DFT results

Q: What does HSE06+D3 give for tetragonal In3P4S16Tl (P-4)?
A: The calculated band gap with SOC is 2.57 eV, the theoretical density is 3.53 g/cc and the E_hull (compound itself excluded from the hull) is 27 meV atom⁻¹.

Q: What does HSEsol give for triclinic Ag12Ca5CdTe12 (P-1)?
A: The calculated band gap with SOC is 1.19 eV, the theoretical density is 6.56 g/cc and the E_hull (compound itself excluded from the hull) is 23 meV atom⁻¹.

Q: What does r2SCANh give for triclinic Ag6Al11Cu6S24Tl (P1)?
A: The calculated band gap with SOC is 0.99 eV, the theoretical density is 3.96 g/cc and the E_hull (compound itself excluded from the hull) is 66 meV atom⁻¹.

Q: What does HSE06 hybrid DFT give for Li5Y5Al4Si2P4N20 (I-4)?
A: The calculated band gap with SOC is 4.87 eV.

Task: estimate the HSE06 hybrid DFT result for MgCd5Sn6As12 (C2).
Answer: calculated band gap with SOC 0.31 eV, theoretical density 5.38 g/cc and E_hull (compound itself excluded from the hull) 0 meV atom⁻¹

Task: estimate the r2SCANh result for monoclinic O32PdSn7Sr16 (P2/m).
Answer: calculated band gap with SOC 3.28 eV, theoretical density 5.80 g/cc and E_hull (compound itself excluded from the hull) 8 meV atom⁻¹

Task: estimate the HSEsol result for triclinic Mg3Te12TlZn8 (P1).
Answer: calculated band gap with SOC 0.92 eV and E_hull (compound itself excluded from the hull) 43 meV atom⁻¹

Q: What does HSE06 hybrid DFT give for orthorhombic Ba16CaO24Pt7 (Amm2)?
A: The calculated band gap with SOC is 1.78 eV, the theoretical density is 7.80 g/cc and the E_hull (compound itself excluded from the hull) is 11 meV atom⁻¹.

Q: What does r2SCANh give for RhTa7Nb7TcO40 (Cm)?
A: The calculated band gap with SOC is 2.07 eV, the theoretical density is 4.63 g/cc and the E_hull (compound itself excluded from the hull) is 90 meV atom⁻¹.

Q: What does HSE06 hybrid DFT give for cubic Ca7HgO8 (Fm-3m)?
A: The calculated band gap with SOC is 3.32 eV.

Task: estimate the HSEsol result for triclinic AlMg3Te12Zn8 (P1).
Answer: calculated band gap with SOC 1.14 eV, theoretical density 5.08 g/cc and E_hull (compound itself excluded from the hull) 56 meV atom⁻¹

Q: What does r2SCANh give for orthorhombic Al18AsN17 (Fmm2)?
A: The calculated band gap with SOC is 2.32 eV, the theoretical density is 3.39 g/cc and the E_hull (compound itself excluded from the hull) is 118 meV atom⁻¹.